Q: What does r2SCAN give for LaAs5 [P21/m]?
A: The ⟨V_Bader⟩(La) is 22.8 Å3 and the ⟨V_Bader⟩(As) is 24.7 Å3.

Task: estimate the r²SCAN+rVV10 result for PdGeTe3 [C2/m].
Answer: ⟨V_Bader⟩(Pd) 22.9 Å3, ⟨V_Bader⟩(Ge) 20.2 Å3 and ⟨V_Bader⟩(Te) 36.0 Å3

Q: What does r²SCAN+rVV10 give for Au5Si2Te7 [C2]?
A: The ⟨V_Bader⟩(Au) is 28.3 Å3, the ⟨V_Bader⟩(Si) is 18.1 Å3 and the ⟨V_Bader⟩(Te) is 32.6 Å3.

Task: estimate the r2SCAN result for Hf2CrCo3 [R-3m].
Answer: ⟨V_Bader⟩(Hf) 14.2 Å3, ⟨V_Bader⟩(Cr) 12.9 Å3 and ⟨V_Bader⟩(Co) 14.6 Å3

Task: estimate the r2SCAN result for ZrIr2In7 [I4/mmm].
Answer: ⟨V_Bader⟩(Zr) 17.6 Å3, ⟨V_Bader⟩(Ir) 24.8 Å3 and ⟨V_Bader⟩(In) 21.4 Å3

Q: What does r²SCAN+U+rVV10 give for Cs2TlCrBr6 [Fm-3m]?
A: The ⟨V_Bader⟩(Cs) is 41.1 Å3, the ⟨V_Bader⟩(Tl) is 27.8 Å3, the ⟨V_Bader⟩(Cr) is 10.2 Å3 and the ⟨V_Bader⟩(Br) is 38.1 Å3.

Q: What does r²SCAN+rVV10 give for SrAg2GeSe4 [I222]?
A: The ⟨V_Bader⟩(Ag) is 21.6 Å3, the ⟨V_Bader⟩(Sr) is 20.2 Å3, the ⟨V_Bader⟩(Ge) is 14.8 Å3 and the ⟨V_Bader⟩(Se) is 30.7 Å3.

Task: estimate the r²SCAN+rVV10 result for Tl3NdPm2S6 [C2/m].
Answer: ⟨V_Bader⟩(Tl) 30.3 Å3, ⟨V_Bader⟩(Nd) 19.1 Å3, ⟨V_Bader⟩(Pm) 18.5 Å3 and ⟨V_Bader⟩(S) 30.2 Å3

Task: estimate the r2SCAN result for CaPd [Pnma].
Answer: ⟨V_Bader⟩(Ca) 14.6 Å3 and ⟨V_Bader⟩(Pd) 31.7 Å3

Q: What does r2SCAN give for SrHf(PO4)2 [C2/m]?
A: The ⟨V_Bader⟩(Sr) is 18.1 Å3, the ⟨V_Bader⟩(Hf) is 9.9 Å3, the ⟨V_Bader⟩(P) is 2.8 Å3 and the ⟨V_Bader⟩(O) is 16.3 Å3.

Task: estimate the r2SCAN result for V5W2Mo5 [C2/m].
Answer: ⟨V_Bader⟩(V) 11.1 Å3, ⟨V_Bader⟩(W) 18.5 Å3 and ⟨V_Bader⟩(Mo) 16.6 Å3

Q: What does r²SCAN+U give for BaAg2NpBr8 [P-1]?
A: The ⟨V_Bader⟩(Ag) is 24.1 Å3, the ⟨V_Bader⟩(Ba) is 29.7 Å3, the ⟨V_Bader⟩(Np) is 19.6 Å3 and the ⟨V_Bader⟩(Br) is 40.0 Å3.